Task: estimate the DFT-r2SCAN result for Hg2Ag2BaO4 (P4/nbm, no. 125).
Answer: calculated bandgap energy 1.47 eV